DFT results

formula & symmetry & system & method & result \\
\hline
cubic F6 Na1 Rb2 Zn1 & Fm-3m & - & DFT-PBEsol & ΔH$_f$ -2.41 eV atom⁻¹ \\
trigonal C1 Ge3 Si2 & P3m1 & under 8 GPa & DFT-PBEsol & DOS within ~0.4 eV of E$_F$ 0.160 states/eV per atom \\
rhombohedral Co7 Fe1 Sn1 Ta3 & R3m & - & DFT-PBEsol & DOS within ~0.4 eV of E$_F$ 1.257 states/eV per atom; spin polarization near the Fermi level -22.23 %; largest atomic spin magnetic moment 1.604 Bohr magnetons \\
Al2SSe2 & Cc & -0.5% uniaxial strain along [001] & DFT-HSE06 & longest Al–neighbour distance in the first coordination sphere 2.435 angstrom; average transverse strain 0.121 % \\
monoclinic Re1 S4 Se2 W2 & Cm & under 1 GPa & r2SCAN+D3(BJ) & mean atomic volume 18.3 Å^3/atom \\
tetragonal Sb1 Sc1 Te1 & P4/nmm & - & DFT-PBEsol & bulk elastic modulus 72 GPa \\
monoclinic Hf2 O1 Ti1 & Cc & constrained to the Hf$_2$ZrO lattice & DFT-PBEsol & DOS within ~0.2 eV of E$_F$ 0.441 states/eV per atom; modulus of rigidity (Hill average) 57.59 GPa; isotropic Young's modulus in the Voigt–Reuss–Hill (VRH) scheme 147.3 GPa; Poisson's ratio from the Hill-averaged bulk and shear moduli 0.279; longitudinal sound velocity v$_l$ (polycrystalline) 4.274 km s⁻¹; transverse acoustic velocity v$_T$ in polycrystalline form 2.367 km s⁻¹ \\
rhombohedral Be2 S7 Zn5 & R3m & - & DFT-HSE06 & a-axis length 3.719 angstrom; unit-cell parameter c 64.33 angstrom; mass per unit volume 3.681 g/cc; average nearest-neighbor distance 2.246 angstrom; shortest S nearest-neighbour distance 2.093 angstrom; longest S–neighbour distance in the first coordination sphere 2.340 angstrom \\
tetragonal Al1 Co1 Ga1 & P4$_2$/mmc & +2% [001] uniaxial strain & LDA (VWN) & theoretical bandgap energy 0.00 eV \\
MgAg2Zn6 & C2/m & - & DFT-HSE06 & theoretical bandgap energy 0.00 eV \\
rhombohedral S6 Sn1 Ti1 Zr1 & R3 & - & r2SCAN+rVV10 & ΔH$_f$ -1.28 eV atom⁻¹ \\
tetragonal Cd1 K1 P1 S4 & I-4 & - & DD-RSH-CAM & theoretical bandgap energy 4.77 eV \\